DFT results

NH2/NH-terminated amorphous Si3N4 (4.3 NH2/nm², 4.3 NH/nm²), reaction [C5H7O2]* + Hf(OtBu)4 → OtBu* + [C5H7O2]Hf(OtBu)3 (Hf(OtBu)4 = tetrakis(tert-butoxo)hafnium) at a full inhibitor layer of acetylacetone (enol) (bound by Hacac + NH2* → C5H7O2* + NH3; 3.4 per nm²), less one molecule per cell,, 1.16 nm² cell by optB88-vdW//r2SCAN+rVV10 (remark: not checked against measurements; from a constrained structure, not a true saddle; its edge-sharing tetrahedra may be unusually reactive; one patch of a glass that a learned potential made; the slab has a lower form) => transition-state energy relative to the separated reactants 3.07 eV
cubic platinum (Pt) (Fm-3m), freestanding nanowire (growth direction [111], diameter 0.58 nm), 12 atoms per repeat by r2SCAN on rescaled PBEsol geometries (remark: this method missed its lab check on elements' work functions) => Φ 5.20 eV